Calculated properties

Interstitial H next to interstitial H in hexagonal La2O3 (space group P-3m1) (charge 0, atom: O with 4 La at 2.33 to 2.46 Å, 2.4 Å from the defect) was studied in r2SCAN ΔSCF (remark: such values missed their lab check), where its oxygen 1s core-electron binding energy minus its value at the same site in the defect-free lattice equals -0.06 eV, its O 1s core-level shift with respect to the site-averaged pristine bulk value equals 0.08 eV, its initial-state term of ΔE$_{B}$(O 1s) (defective minus perfect crystal, same site) equals -0.06 eV and its screening contribution to the O 1s binding-energy shift with respect to the corresponding site in the pristine crystal equals 0.00 eV.
Within PBEsol on r2SCAN+rVV10 geometries, a shorted capacitor of wurtzite Al0.67Sc0.33N (0001) on Ti-ended TiN(111) and under W(110) (8 cation planes thick, ordered alloy with zigzag chains of the rarer cation, rock-salt TiN and bcc W strained to fit the film, abrupt single-domain model, polarized toward the top interface) (remark: not checked against measurements; the bottom electrode is strained by up to 5.6%) is found to have a through-thickness electric field in the film (positive along P, negative against it) of 4.1 MV/cm.
The reaction O-H* + AlEt3 → O-AlEt2* + C2H6 (first ligand exchange) on OH-terminated amorphous InGaZnO$_{4}$ (6.9 OH nm⁻²) (calculated in a cell of 1.16 square nanometers) was studied in r2SCAN+rVV10 (remark: one patch of a glass that a learned potential made), where its slab HOMO energy vs. vacuum before reaction equals -5.87 eV, its energy of the slab's lowest unoccupied state relative to the vacuum level before reaction equals -4.00 eV and its change in outward dipole moment per cell from the initial surface to the transition state equals -0.14 e Å.
A C atom (bonded to H and 2 C, and to Rh of the surface; one of 4 alike) of intact adsorbed CpH on bare Rh(111) slab (surface coverage 1.01 nm⁻²) was studied in r2SCAN on r2SCAN+rVV10 geometries, where its ground-state Bader charge of C equals -0.10 e, its C Bader charge (core-hole state, incl. hole charge) equals -1.12 e, its gain in QTAIM electron population of the adsorbate due to the core hole (exaggerates the charge transfer) equals 0.87 and its initial-state ΔBE(C 1s) range across like atoms (max − min) equals 0.60 eV.
Within RPBE-D3//r2SCAN+rVV10, N$_{2}$H$_{4}$ on aminated m-HfO$_{2}$(001) with 3.8 nm⁻² of bridging NH$_{2}$ and 3.8 nm⁻² of bridging OH (molecular adsorbate, areal density 0.95 nm⁻²) (remark: not checked against measurements; the surface is metastable, as it has a lower form) is found to have a ΔE$_{ads}$ (negative means binding) of -0.96 eV.
the aqueous oxidation of the Ge-Ge bond of Ge(GeH3)3-GeH3 (a cluster model of germanium) by H2O2 with NH3 (3 further explicit waters, etchant at 1 mol/L, its parts already together, one-step oxidation) was studied in PBE0-D3(BJ)/SMD//B3LYP-D4 (remark: this method missed its lab check; ωB97M-V's barriers for Ge and SiGe are far above those from measured etch rates), where its maximum Gibbs energy rise from the reactants or any minimum to a later transition state at 25 °C equals 124.8 kJ/mol and its log10 of the reaction rate per bond in 1/s from the Eyring equation at 25 °C with the preassociated etchant complex at 1 M equals -9.1.
Within rev-vdW-DF2, the reaction MoI4* → MoI3* + I* on Si-terminated Mo3Si(110) precovered with 7.4 Cl per nm² (1.35 nm² cell) (remark: the layer rearranges into a higher form than its reference, and a lower one may exist) is found to have a Mo-I bond length in the transition state (breaking bond) of 3.45 Å, an abs(ν$_{imag}$) at the TS, rigid slab of 21 1/cm, a net QTAIM charge on the adsorbate in the transition state of 0.30 e and a change in forward activation energy on including zero-point energy of 0.00 eV.
the gas-phase dissociative electron attachment e⁻ + P(NHMe)3 → P(NHMe)2 + NHMe⁻ was studied in r2SCAN-D4//ωB97X-D3(BJ) (remark: not checked against measurements), where its thermodynamic threshold energy at 0 K equals 2.71 eV.
A Cu dopant on a Sn site in rutile SnO$_{2}$ (M$_{tot}$ = 3 μ_B at q = 0, M$_{tot}$ = 2 μ_B at q = -1) was studied in DD-r2SCAN (remark: the spin is unsure; such values missed their lab check), where its luminescence band width at 0 K for capture of an electron by the defect with charge 0 equals 0.52 eV.
gaseous Mo(NMe2)3 (name: tris(dimethylamido)molybdenum) was studied in G0W0@ωB97X-D3(BJ)//ωB97X-D3(BJ) (remark: not checked against measurements), where its BE of occupied level 7 (levels counted from the highest, degeneracies grouped) equals 11.4 eV, its BE of occupied level 8 (levels counted from the highest, degeneracies grouped) equals 11.8 eV, its BE of occupied level 9 (levels counted from the highest, degeneracies grouped) equals 12.8 eV, its BE of occupied level 10 (levels counted from the highest, degeneracies grouped) equals 13.5 eV, its BE of occupied level 11 (levels counted from the highest, degeneracies grouped) equals 14.8 eV and its BE of occupied level 12 (levels counted from the highest, degeneracies grouped) equals 15.1 eV.
Within RPBE//r2SCAN+rVV10, the reaction O-H* + AlMe3 → O-AlMe2* + CH4 (first ligand exchange) on α-quartz SiO$_{2}$(0001) (9.7 geminal silanols nm⁻²) (cell cross-section 1.44 nm² parallel to the surface) (remark: r2SCAN+rVV10 missed its lab check on barriers) is found to have an energy barrier measured from the adsorbed state of 0.37 eV, an E$_{TS}$ relative to separated reactants of 0.47 eV, an activation energy of the reverse reaction starting from the adsorbed products of 1.86 eV and an overall energy barrier including desorption (largest rise from any state to a later one) of 0.47 eV.
Within binary-encounter-Bethe (BEB) theory on G0W0 levels//ωB97X-D3(BJ), gaseous Ta(NH2)5 (name: pentaamidotantalum) (remark: not checked against measurements) is found to have a σ$_{max}$ (total electron-impact ionization) of 20.7 Å² and an incident electron energy at maximum ionization cross section of 73 eV.